Calculated properties

Crystal & Space group & Method & Remark & Calculated density [g/cm^3] \\
\hline
In6Ga & No. 12 & r²SCAN & elastically unstable & 7.02 \\
Ba6Ca5 & No. 71 & r²SCAN & - & 2.72 \\
Ag2HgGeO4 & No. 42 & r²SCAN & - & 7.55 \\
LaYAg2As4 & No. 99 & r²SCAN & - & 7.15 \\
AgZnIn & No. 129 & r²SCAN & elastically unstable & 8.32 \\
Ag2Ni2TeO6 & No. 12 & r²SCAN+U & elastically unstable & 6.73 \\
Yb2MgS4 & Fd-3m & r²SCAN & - & 4.96 \\
SmNi2Sb2 & No. 129 & r²SCAN & - & 8.72 \\